HSE06 on r2SCAN geometries run on underdense amorphous InGaZnO4 of density 5.24 g/cm³, O atom (bonded to 3 In and 1 Ga at 1.87 to 2.34 Å), defect-free quenched configuration #6 (remark: such values missed their lab check; a learned potential made the glass) finished: ¹⁷O quadrupole coupling C_Q (eQV_zz/h) = 1.83 MHz